Computed values

| formula | system | functional | remark | log10 of the rate constant of the reaction from the adsorbed state in s⁻¹ (250 °C) |
|---|---|---|---|---|
| OH-covered Cu$_{2}$O(100) (5.6 bridging OH per nm²), a model for native Cu oxide | reaction Ru(tmm)(CO)3 → Ru(tmm)(CO)2* + CO (Ru(tmm)(CO)3 = tricarbonyl(trimethylenemethane)ruthenium) at a full inhibitor layer of acetylacetone (enol) (bound by Hacac + OH* → C5H7O2* + H2O; 2.8 per nm²), 1.43 nm² supercell, gas pressure 10 Pa | transition-state theory on rev-vdW-DF2//r2SCAN+rVV10 | not checked against measurements; a higher saddle may lie on the way; from a constrained structure, not a true saddle; the constraint may raise the top; with estimated vibrations | -19.4 |